Calculated properties

Crystal & Symmetry & Case & Functional & Computed band gap E$_g$ [eV] & observed \\
\hline
HfMoO$_5$ & Pm & - & DFT-LDA & 0.00 & - \\
wurtzite CdSe (10$\bar{1}$0) surface & P6$_3$mc & 7.6 Å film & HSE06@PBE & 2.05 & bulk CdSe (hexagonal, P63mc): band gap 1.7 eV \\
NaCl-type SnSe (001) surface & - & 15.0 Å film & HSE06 hybrid DFT & 0.37 & bulk SnSe (orthorhombic distorted rock salt): band gap 0.9 eV (300 K, indirect) \\
Cd$_2$ZnSTe$_2$ (010) surface & Cm & 4.4 Å film & GGA-PBE & 2.14 & - \\